Crystal & Symmetry & Theory & Remark & Net moment [μB per atom] \\
\hline
Ni11O12 & P-3m1 & r²SCAN & - & 0.00 \\
TiSiTe & I4/mmm, no. 139 & optB86b-vdW & - & 0.00 \\
AgAu$_{3}$O$_{6}$ & P1, no. 1 & r²SCAN & - & 0.00 \\
Ra$_{2}$ZrSi$_{2}$O$_{8}$ & C2/m, no. 12 & r²SCAN & - & 0.00 \\
K$_{2}$B$_{2}$OS$_{4}$ & Pbcn, no. 60 & HSE06 & - & 0.00 \\
Mn$_{2}$O$_{3}$ & R-3, no. 148 & r2SCAN+U & - & 0.00 \\
Sc$_{3}$WMo$_{2}$C$_{6}$ & Cm, no. 8 & r²SCAN & - & 0.00 \\
LiGaNbN$_{3}$ & P2$_{1}$, no. 4 & r²SCAN & - & 0.00 \\
NiRu$_{3}$Al$_{4}$ & P4/mmm, no. 123 & LDA & - & 0.00 \\
PbHfV$_{2}$O$_{8}$ & P2$_{1}$/c, no. 14 & r2SCAN+U & - & 0.00 \\
Fe2Co & P-3m1 & r²SCAN & - & 2.40 \\
HoVB$_{4}$ & P6/mmm, no. 191 & PBEsol & 4f moments left out & 0.00 \\
K$_{6}$Mg$_{3}$As$_{4}$S$_{12}$ & I-43d, no. 220 & HSE06 & - & 0.00 \\
Ca$_{2}$La$_{3}$Nb$_{3}$O$_{14}$ & P1, no. 1 & r²SCAN & - & 0.00 \\
TiW$_{8}$Bi & P4/nmm, no. 129 & r²SCAN & - & 0.00 \\
InNbO$_{3}$ & R3m, no. 160 & r²SCAN & - & 0.00 \\
GeNb9O9Br20F & Cm & r²SCAN & - & 0.00 \\
MgBeF4 & Cmcm & r2SCAN+rVV10 & - & 0.00 \\
MoIr & P-6m2 & r²SCAN & - & 0.00 \\
LiMoOF4 & P4/n & r2SCAN+U+rVV10 & - & 0.00 \\
Sr$_{5}$Ru$_{2}$O$_{9}$ & I4/mmm, no. 139 & r²SCAN & the magnetic order is undecided & 0.00 \\
Se8S & C2 & r2SCAN+rVV10 & - & 0.00 \\
MgPtS$_{3}$ & R-3, no. 148 & r2SCAN+rVV10 & - & 0.00 \\
MnAlB & Cmcm, no. 63 & r²SCAN & - & 0.00 \\
poly(triazine imide) (C$_{2}$HN$_{3}$) & P6$_{3}$/mcm, no. 193 & r2SCAN+rVV10 & - & 0.00 \\
WP & P-6m2, no. 187 & r²SCAN & - & 0.00 \\
Na$_{3}$Ba$_{2}$N & P-3m1, no. 164 & r²SCAN & - & 0.00 \\
Ca2Cu9Au & Pmmm & r²SCAN & - & 0.00 \\
TiSnF$_{6}$ & C2, no. 5 & PBEsol & - & 0.00 \\
CsHgGaSe$_{3}$ & C2/c, no. 15 & r²SCAN & - & 0.00 \\
Sc$_{9}$Ti$_{3}$Mo$_{8}$Ge$_{4}$Si$_{12}$ & Pm, no. 6 & r²SCAN & - & 0.00 \\
Be7SiN6 & C222 & r²SCAN & - & 0.00 \\